{"compound": "HgZn2Al3", "space_group": "P-3m1", "method": "DFT (r2SCAN)", "density [g/cm^3]": 6.79, "cohesive energy per atom [eV atom⁻¹]": 2.26, "D(EF) [per eV per atom]": 0.311}
{"compound": "triclinic La₄LuSc₂AlO₁₂", "space_group": "P1̄", "method": "DFT (r2SCAN)", "formation energy [eV atom⁻¹]": -3.73}
{"compound": "pyrite-type nickel diphosphide", "system": "temperature: 600, bands: hse06, doping: 21", "method": "Boltzmann transport at a constant relaxation time (r²SCAN's bands fitted to HSE06's, with spin-orbit coupling)", "Seebeck coefficient at 600 K and an electron concentration of 10²¹ cm⁻³ in the constant relaxation time approximation [μV/K]": -83, "m*_cond (n-type, n = 10²¹ cm⁻³, T = 600 K) [mₑ]": 0.70, "complexity factor Nv*K* for n-type doping of 10²¹ carriers/cm³ at 600 K": 3.1, "thermopower at 600 K for hole doping of 10²¹ cm⁻³ within the constant scattering time approximation [μV/K]": 96, "m*_cond (p = 10²¹ cm⁻³, T = 600 K) [mₑ]": 0.29, "complexity factor Nv*K* for p-type doping of 10²¹ carriers/cm³ at 600 K": 14.7}
{"compound": "cubic CeTh₇O₁₆", "space_group": "Fm3̄m", "method": "hybrid DFT (HSE06)", "theoretical band gap with SOC [eV]": 3.56, "density [g/cm^3]": 9.77, "formation energy ΔEcp relative to the most competing phases [meV/atom]": 5}
{"compound": "orthorhombic BaSrGa₃", "space_group": "Cmcm", "method": "phonons alone in r²SCAN, at 300 K", "electron mean free path λ at 300 K (r2SCAN, with any SOC correction) [nm]": 2.1, "phonon-limited electrical resistivity at 300 K (r2SCAN, including any spin-orbit correction) [μΩ-cm]": 157.43}
{"compound": "Li2CuTaTe2S2", "space_group": "Cmm2", "method": "hybrid DFT (HSE06)", "atomic volume [Å³/atom]": 29.0}
{"compound": "hexagonal Tm₂Re₃Os", "space_group": "P6₃/mmc", "method": "DFT (r2SCAN)", "r2SCAN plasma frequency [eV]": 4.34, "300 K resistivity of 8-nm-wide square nanowires calculated with the r²SCAN functional [μΩ-cm]": 58.8, "ρph(77 K) from Ziman's resistivity formula [μΩ-cm]": 11.15, "Drude relaxation time at 300 K (r2SCAN) [fs]": 4.4, "temperature coefficient of the phonon-limited resistivity at 300 K in r2SCAN [% per K]": 0.350, "resistivity ratio of the least conductive to the most conductive direction at the r2SCAN level": 1.23}
{"compound": "orthorhombic AlGe₈Sb", "space_group": "Pmn2₁", "system": "(0 1 0)-oriented surface", "method": "r²SCAN+rVV10", "specific surface energy [J/m^2]": 0.72}
{"compound": "tetragonal YTaIr₂Sb₂", "space_group": "I4̄2d", "system": "(1 0 1)-oriented surface", "method": "DFT (r2SCAN)", "remark": "may be polar", "specific surface energy [J/m^2]": 1.75}
{"compound": "tetragonal Ag₂CuTaTe₄", "space_group": "P4̄2m", "system": "temperature: 600, bands: hse06, carriers: electrons, doping: 19", "method": "AMSET without the carriers' screening of phonons (r²SCAN's bands fitted to HSE06's, with spin-orbit coupling)", "S (AMSET, ne = 10¹⁹ cm⁻³, T = 600 K) [μV/K]": -499, "(S²σ)_max (n-type, T = 600 K, AMSET) [μW/(cm K²)]": 16.0, "AMSET power factor at 600 K and optimal electron doping along the most favourable axis [μW/(cm K²)]": 20.7, "AMSET peak σS² along the most favourable axis divided by σS² along the least favourable axis at equal n-type doping and 600 K": 1.5, "ZT at optimal n-type doping (T = 600 K, assumed κL)": 0.71}
{"compound": "T′-La2CuO4", "space_group": "I4/mmm", "method": "Boltzmann equation in r²SCAN+U", "remark": "without scattering by spins", "ratio of κph along the most conductive direction to that along the least conductive (300 K, Boltzmann equation, r²SCAN+U)": 1.93, "minimum over directions of the lattice thermal conductivity κl at 300 K from Boltzmann transport using r2SCAN with a Hubbard U correction [W/m·K]": 4.36, "average lattice thermal conductivity at 300 K (r2SCAN+U) [W/m·K]": 7.06}
{"compound": "cubic LiCu₂Ge", "space_group": "Fm3̄m", "method": "DFT (r2SCAN)", "bulk elastic modulus [GPa]": 103}
{"compound": "orthorhombic Cs₂RbHf₃Ge₃SbO₁₆", "space_group": "Cmc2₁", "method": "r²SCANh", "formation energy [eV atom⁻¹]": -2.56}
{"compound": "tetragonal Ta₅Ge₃", "space_group": "I4/mcm", "method": "DFT (r2SCAN)", "formation energy [eV atom⁻¹]": -0.42}
{"compound": "Ca3Ta2O8", "space_group": "I41/a", "system": "(101) surface", "method": "DFT (r2SCAN)", "specific surface energy [J/m^2]": 0.96}
{"compound": "Sr2Te5Cl2", "space_group": "Cmcm", "method": "DFT (r2SCAN)", "minimum plasma energy over polarizations [eV]": 0.01, "middle principal plasma frequency normalised by the highest": 0.99, "integrated solar absorptance A_sol of an optically flat surface [%]": 34, "visible light transmittance of a film 10 nm thick [%]": 76, "localised surface plasmon Q factor (−ε1/ε2) for 633 nm light": 5.37, "reflectivity at 633 nm [%]": 68}
{"compound": "cubic Sc₂Rh₆B", "space_group": "Fm3̄m", "method": "DFT (r2SCAN)", "magnetization M [Bohr magnetons per atom]": 0.00}
{"compound": "hexagonal Sc₃Si₅", "space_group": "P6̄2m", "method": "DFT (r2SCAN)", "atomic volume [Å³/atom]": 16.7}
{"compound": "hexagonal Mn₄Fe₃", "space_group": "P6/mmm", "system": "double counting: fixed, bands: r2scan, kelvin: 600", "method": "r²SCAN+DMFT at 600 K with a fixed double counting", "sensitivity of the electrical resistivity to a factor-of-ten decrease in the assumed scattering rate [%]": 6, "paramagnetic PF (DMFT, 600 K) [μW/(cm K²)]": 0.5, "electronic thermal conductivity κe in the paramagnetic state at 600 K from DMFT [W/m·K]": 13.5}
{"compound": "rhombohedral AlCr₆Rh₃O₂₄", "space_group": "R3", "method": "r²SCAN+U with independent particles and r²SCAN+U's gap, where absorption reaches 1 per μm", "remark": "by direct transitions alone, 0.06 eV above the indirect gap", "photon energy at which the absorption coefficient reaches 1 μm⁻¹ [eV]": 1.22}
{"compound": "trigonal InZrSe₂S", "space_group": "P3̄m1", "method": "r²SCAN+D3", "atomic volume [Å³/atom]": 25.9}
{"compound": "magnesium metagermanate ilmenite", "system": "temperature: 300", "method": "hybrid DFT (HSE06)", "HSE06 lattice thermal conductivity κ_lat in the c direction at 300 K from the phonon Boltzmann equation [W/m·K]": 13.89, "HSE06 isotope effect P = κ_pure/κ_nat − 1 on the lattice thermal conductivity at 300 K [%]": 2.7}
{"compound": "orthorhombic CaHgO₂", "space_group": "Cmcm", "system": "(1 1 0)-oriented surface", "method": "DFT (r2SCAN)", "work function φ [eV]": 3.05}
{"compound": "rhombohedral MgNi₃O₇", "space_group": "R3̄", "system": "temperature: 300", "method": "DFT (r2SCAN)", "highest principal lattice thermal conductivity (LTC) at 300 K from an r2SCAN phonon BTE calculation [W/m·K]": 48.62, "isotopically pure average lattice thermal conductivity at 300 K (r2SCAN, BTE) [W/m·K]": 35.52, "4-phonon to total scattering rate ratio for heat-carrying modes (phonon BTE, r2SCAN, 300 K) [%]": 2.9, "MFP below which phonons contribute 50% of κ_lat at 300 K (r²SCAN, BTE) [nm]": 157.8, "aa component of the lattice thermal conductivity tensor at 300 K (BTE with r2SCAN force constants) [W/m·K]": 48.62, "κ_lat,b (300 K, BTE, r2SCAN) [W/m·K]": 48.62}
{"compound": "orthorhombic KCu₂VTe₄", "space_group": "Ama2", "method": "r²SCAN+rVV10", "atomic volume [Å³/atom]": 28.9}
{"compound": "orthorhombic LaSiP₂F", "space_group": "Pca2₁", "method": "DFT (r2SCAN)", "density [g/cm^3]": 4.22, "formation energy ΔEcp relative to the most competing phases [meV/atom]": -17, "cohesive energy per atom [eV atom⁻¹]": 5.05}
{"compound": "LiCaCuSn2Te4", "space_group": "R3m", "method": "hybrid DFT (HSE06)", "theoretical direct gap Eg^dir [eV]": 1.20, "theoretical band gap with SOC [eV]": 1.05, "density [g/cm^3]": 5.51, "formation energy ΔEcp relative to the most competing phases [meV/atom]": 55}
{"compound": "tetragonal Li₂BeTiO₄", "space_group": "I4̄2m", "system": "temperature: 300", "method": "Boltzmann equation in PET-MAD, on a structure that the potential relaxed and DFT didn't", "average κL at 300 K (MLIP, BTE) [W/m·K]": 28.09, "MLIP-BTE lattice thermal conductivity κL in the best-conducting direction at 300 K [W/m·K]": 32.69, "phonon thermal conductivity κph in the direction where it is lowest, from the Boltzmann equation with an ML potential at 300 K [W/m·K]": 18.89, "κL anisotropy (max/min) at 300 K from the phonon BTE with an ML potential": 1.73, "orientation-averaged phonon thermal conductivity at 300 K excluding phonon-isotope scattering (BTE with MLIP force constants) [W/m·K]": 29.03, "average phonon linewidth-to-frequency ratio at 300 K from the Boltzmann transport equation with a machine-learned interatomic potential [%]": 0.68}
{"compound": "monoclinic SrIn₂AsP", "space_group": "P2₁/m", "method": "hybrid DFT (HSE06)", "theoretical VBM–CBM gap [eV]": 0.83}
{"compound": "monoclinic Na₂AgCu₃O₆", "space_group": "C2/m", "method": "r²SCAN+U", "formation energy [eV atom⁻¹]": -0.92}
{"compound": "triclinic Cs₆K₄Pd₃Pt₂C₁₀", "space_group": "P1", "method": "hybrid DFT (HSE06)", "theoretical VBM–CBM gap [eV]": 2.24}
{"compound": "MgBe3Te4", "space_group": "I-42m", "method": "DFT (r2SCAN)", "high-frequency dielectric constant ε∞ (r2SCAN)": 6.40}